DFT results

r2SCAN predicts that an O atom (bonded to 1 In, 1 Ga and 2 Zn; 3.78 Å from the defect) at interstitial H (charge +1; as a hydroxyl; nearest metals Zn at 2.4 Å, Zn at 2.5 Å, Zn at 2.7 Å, In at 3.1 Å and Ga at 3.4 Å) in reduced-density amorphous InGaZnO₄ (ρ = 5.53 g cm⁻³) (remark: not checked against measurements; a learned potential made the glass; includes a lasting rearrangement of the glass; without the cell's charged background, about 0.2 eV higher per unit of positive charge; with the core hole its sign may differ) has an initial-state ΔBE(O 1s) vs. the O mean in the defect-free film of -0.37 eV and a ΔE_B(O 1s, initial state) with respect to the same site in the defect-free cell of -0.38 eV.